Calculated properties

wurtzite Al0.75Sc0.25N with Y on 16.7% of the cation sites, (0001) film at +1% biaxial strain, one quasi-random Al28Sc12Y8N48 cell, single domain by r2SCAN+rVV10 (remark: this method missed its lab check) => effective piezoelectric coefficient d33,f of a clamped film along the film normal 15.52 pm/V
polar orthorhombic (Pca21) HfO2 with Ce on 6.25% of the cation sites, Hf30Ce2O64 SQS (one configuration), (111) film, in-plane strain +1% biaxial, single domain, long axis labelled 1, polarization axis labelled 3 with its sense taken from the fluorite parent by r²SCAN (remark: not checked against measurements) => effective piezoelectric coefficient d33,f of a clamped film along the film normal -2.21 pm/V
polar orthorhombic (Pca21) HfO2 with Si on 6.25% of the cation sites, with the dopants filling adjacent cation planes in turn, normal to the polar phase's b axis, stress-free, Hf30Si2O64 cell, single domain, axis 1 the long one and 3 along the polarization as counted from fluorite by DFT-LDA (remark: not checked against measurements; linear only in small strains) => effective piezoelectric coefficient d33,f of a clamped film along c -4.93 pm/V
polar o-Hf0.5Zr0.5O2 with 3.12% of the cations replaced by Ca and 1.56% of the O sites left vacant as compensation, Zr16Hf15CaO63 SQS (one configuration), (111) film, in-plane strain -1% biaxial, single domain, long axis labelled 1, polarization axis labelled 3 with its sense taken from the fluorite parent by GGA-PBEsol (remark: not checked against measurements) => effective piezoelectric coefficient d33,f of a clamped film along the film normal -2.77 pm/V
polar o-Hf0.5Zr0.5O2 with 3.12% of the cations replaced by Mg and 1.56% of the O sites left vacant as compensation, Zr16Hf15MgO63 SQS (one configuration), (001) film, in-plane strain 0% biaxial, single domain, long axis labelled 1, polarization axis labelled 3 with its sense taken from the fluorite parent by GGA-PBEsol (remark: not checked against measurements) => effective piezoelectric coefficient d33,f of a clamped film along the film normal -3.40 pm/V
wurtzite AlN with Zr on 6.25% of the cation sites and compensating vacancies on 2.08% of the cation sites, (0001) film at +3% biaxial strain, one quasi-random Al44Zr3N48 cell, single domain by GGA-PBEsol (remark: the same calculation in r2SCAN+rVV10 missed its lab check) => effective piezoelectric coefficient d33,f of a clamped film along the film normal 14.35 pm/V
wurtzite ZnO, (0001) film at -3% biaxial strain, single domain by r2SCAN+rVV10 (remark: not checked against measurements; may be wrong, to judge by measurements) => effective piezoelectric coefficient d33,f of a clamped film along the film normal 3.45 pm/V
polar orthorhombic (Pca21) HfO2 with Ti on 6.25% of the cation sites, Hf30Ti2O64 SQS (one configuration), (001) film, in-plane strain -3% biaxial, single domain, long axis labelled 1, polarization axis labelled 3 with its sense taken from the fluorite parent by DFT-LDA (remark: not checked against measurements) => effective piezoelectric coefficient d33,f of a clamped film along the film normal -1.12 pm/V
polar orthorhombic (Pca21) HfO2 with Ti on 12.5% of the cation sites, Hf28Ti4O64 SQS (one configuration), (111) film, in-plane strain 0% biaxial, single domain, long axis labelled 1, polarization axis labelled 3 with its sense taken from the fluorite parent by DFT-LDA (remark: not checked against measurements) => effective piezoelectric coefficient d33,f of a clamped film along the film normal -1.49 pm/V
wurtzite Al0.67Sc0.33N containing 8.33 at.% boron relative to total cations, (0001) film, biaxial strain ε = -3%, one Al28Sc16B4N48 quasirandom cell, no domain walls by GGA-PBEsol (remark: the same calculation in r2SCAN+rVV10 missed its lab check) => effective piezoelectric coefficient d33,f of a clamped film along the film normal 6.72 pm/V
polar o-Hf0.5Zr0.5O2 with 3.12% of the cations replaced by Ba and 1.56% of the O sites left vacant as compensation, Zr16Hf15BaO63 SQS (one configuration), (001) film, in-plane strain +2% biaxial, single domain, long axis labelled 1, polarization axis labelled 3 with its sense taken from the fluorite parent by r²SCAN (remark: not checked against measurements) => effective piezoelectric coefficient d33,f of a clamped film along the film normal -6.84 pm/V
wurtzite Al0.75Sc0.25N containing 8.33 at.% gallium relative to total cations, (0001) film, biaxial strain ε = +3%, one Al32Sc12Ga4N48 quasirandom cell, no domain walls by GGA-PBEsol (remark: the same calculation in r2SCAN+rVV10 missed its lab check) => effective piezoelectric coefficient d33,f of a clamped film along the film normal 20.72 pm/V
polar o-Hf0.5Zr0.5O2 with 6.25% of the cations replaced by Y and 1.56% of the O sites left vacant as compensation, Hf15Zr15Y2O63 SQS (one configuration), (111) film, in-plane strain -2% biaxial, single domain, long axis labelled 1, polarization axis labelled 3 with its sense taken from the fluorite parent by r²SCAN (remark: not checked against measurements) => effective piezoelectric coefficient d33,f of a clamped film along the film normal -3.57 pm/V
polar o-ZrO2 with 3.12% of the cations replaced by Ba and 1.56% of the O sites left vacant as compensation, Zr31BaO63 SQS (one configuration), (111) film, in-plane strain +1% biaxial, single domain, long axis labelled 1, polarization axis labelled 3 with its sense taken from the fluorite parent by r2SCAN+rVV10 (remark: not checked against measurements) => effective piezoelectric coefficient d33,f of a clamped film along the film normal -2.31 pm/V
wurtzite GaN with Sc on 41.7% of the cation sites, (0001) film at -1% biaxial strain, one quasi-random Ga28Sc20N48 cell, single domain by r2SCAN+rVV10 (remark: this method missed its lab check) => effective piezoelectric coefficient d33,f of a clamped film along the film normal 6.98 pm/V
wurtzite AlN with Zn on 16.7% of the cation sites and Hf on 16.7% of the cation sites, (0001) film at -1% biaxial strain, one quasi-random Al32Zn8Hf8N48 cell, single domain by GGA-PBEsol (remark: the same calculation in r2SCAN+rVV10 missed its lab check) => effective piezoelectric coefficient d33,f of a clamped film along the film normal 7.30 pm/V
wurtzite Al0.67Sc0.33N containing 8.33 at.% lanthanum relative to total cations, (0001) film, biaxial strain ε = +2%, one Al28Sc16La4N48 quasirandom cell, no domain walls by r2SCAN+rVV10 (remark: this method missed its lab check) => effective piezoelectric coefficient d33,f of a clamped film along the film normal 16.44 pm/V
polar o-Hf0.5Zr0.5O2 with 6.25% of the cations replaced by Gd and 1.56% of the O sites left vacant as compensation, Hf15Zr15Gd2O63 SQS (one configuration), (111) film, in-plane strain +1% biaxial, single domain, long axis labelled 1, polarization axis labelled 3 with its sense taken from the fluorite parent by DFT-LDA (remark: not checked against measurements) => effective piezoelectric coefficient d33,f of a clamped film along the film normal -0.88 pm/V
wurtzite GaN containing 16.7 at.% lutetium relative to total cations, (0001) film, biaxial strain ε = -3%, one Ga40Lu8N48 quasirandom cell, no domain walls by r²SCAN (remark: the same calculation in r2SCAN+rVV10 missed its lab check) => effective piezoelectric coefficient d33,f of a clamped film along the film normal 1.50 pm/V
polar o-HfO2 with 6.25% of the cations replaced by Sr and 3.12% of the O sites left vacant as compensation, Hf30Sr2O62 SQS (one configuration), (001) film, in-plane strain +2% biaxial, single domain, long axis labelled 1, polarization axis labelled 3 with its sense taken from the fluorite parent by GGA-PBEsol (remark: not checked against measurements) => effective piezoelectric coefficient d33,f of a clamped film along the film normal -6.11 pm/V
wurtzite GaN with Sc on 8.33% of the cation sites, (0001) film at +1% biaxial strain, one quasi-random Ga44Sc4N48 cell, single domain by DFT-LDA (remark: the same calculation in r2SCAN+rVV10 missed its lab check) => effective piezoelectric coefficient d33,f of a clamped film along the film normal 3.57 pm/V
polar orthorhombic (Pca21) HfO2, (111) film at -1% biaxial strain, single domain, axis 1 the long one and 3 along the polarization as counted from fluorite by r2SCAN+rVV10 (remark: not checked against measurements) => effective piezoelectric coefficient d33,f of a clamped film along the film normal -2.11 pm/V
polar orthorhombic (Pca21) Hf0.5Zr0.5O2 with Al on 6.25% of the cation sites and Ta on 6.25% of the cation sites, (001) film at -2% biaxial strain, one quasi-random Hf14Zr14Al2Ta2O64 cell, single domain, axis 1 the long one and 3 along the polarization as counted from fluorite by r²SCAN (remark: not checked against measurements) => effective piezoelectric coefficient d33,f of a clamped film along the film normal -1.75 pm/V
polar o-Hf0.5Zr0.5O2 with 6.25% of the cations replaced by Er and 1.56% of the O sites left vacant as compensation, Hf15Zr15Er2O63 SQS (one configuration), (001) film, in-plane strain -2% biaxial, single domain, long axis labelled 1, polarization axis labelled 3 with its sense taken from the fluorite parent by r²SCAN (remark: not checked against measurements) => effective piezoelectric coefficient d33,f of a clamped film along the film normal -1.62 pm/V
La,Ta-codoped polar orthorhombic Hf0.5Zr0.5O2 (Pca2₁) with 6.25% La and 6.25% Ta on the cation sites, Hf14Zr14La2Ta2O64 SQS (one configuration), (001) film, in-plane strain -2% biaxial, single domain, long axis labelled 1, polarization axis labelled 3 with its sense taken from the fluorite parent by DFT-LDA (remark: not checked against measurements) => effective piezoelectric coefficient d33,f of a clamped film along the film normal -3.16 pm/V
polar o-ZrO2 with 6.25% of the cations replaced by Ga and 1.56% of the O sites left vacant as compensation, Zr30Ga2O63 SQS (one configuration), (001) film, in-plane strain -3% biaxial, single domain, long axis labelled 1, polarization axis labelled 3 with its sense taken from the fluorite parent by DFT-LDA (remark: not checked against measurements; functionals disagree widely) => effective piezoelectric coefficient d33,f of a clamped film along the film normal -0.74 pm/V
Y,Nb-codoped polar orthorhombic ZrO2 (Pca2₁) with 6.25% Y and 6.25% Nb on the cation sites, Zr28Y2Nb2O64 SQS (one configuration), (001) film, in-plane strain +2% biaxial, single domain, long axis labelled 1, polarization axis labelled 3 with its sense taken from the fluorite parent by r²SCAN (remark: not checked against measurements) => effective piezoelectric coefficient d33,f of a clamped film along the film normal -8.03 pm/V
polar o-ZrO2 with 6.25% of the cations replaced by Sr and 3.12% of the O sites left vacant as compensation, Zr30Sr2O62 SQS (one configuration), (001) film, in-plane strain +2% biaxial, single domain, long axis labelled 1, polarization axis labelled 3 with its sense taken from the fluorite parent by GGA-PBEsol (remark: not checked against measurements) => effective piezoelectric coefficient d33,f of a clamped film along the film normal -6.69 pm/V
polar orthorhombic (Pca21) Hf0.5Zr0.5O2 with Ce on 12.5% of the cation sites, Hf14Zr14Ce4O64 SQS (one configuration), (001) film, in-plane strain -2% biaxial, single domain, long axis labelled 1, polarization axis labelled 3 with its sense taken from the fluorite parent by r²SCAN (remark: not checked against measurements) => effective piezoelectric coefficient d33,f of a clamped film along the film normal -1.83 pm/V
polar orthorhombic (Pca21) Hf0.5Zr0.5O2 with Lu on 6.25% of the cation sites and compensating vacancies on 1.56% of the O sites, (001) film at -2% biaxial strain, one quasi-random Hf15Zr15Lu2O63 cell, single domain, axis 1 the long one and 3 along the polarization as counted from fluorite by r2SCAN+rVV10 (remark: not checked against measurements) => effective piezoelectric coefficient d33,f of a clamped film along the film normal -1.92 pm/V
wurtzite GaN with Zn on 16.7% of the cation sites and Ti on 16.7% of the cation sites, (0001) film at 0% biaxial strain, one quasi-random Ga32Zn8Ti8N48 cell, single domain by GGA-PBEsol (remark: the same calculation in r2SCAN+rVV10 missed its lab check) => effective piezoelectric coefficient d33,f of a clamped film along the film normal 3.16 pm/V
polar orthorhombic (Pca21) ZrO2 with Ge on 6.25% of the cation sites, with the dopants filling adjacent cation planes in turn, normal to the polar phase's c axis, stress-free, Zr30Ge2O64 cell, single domain, axis 1 the long one and 3 along the polarization as counted from fluorite by r²SCAN (remark: not checked against measurements) => effective piezoelectric coefficient d33,f of a clamped film along c -4.36 pm/V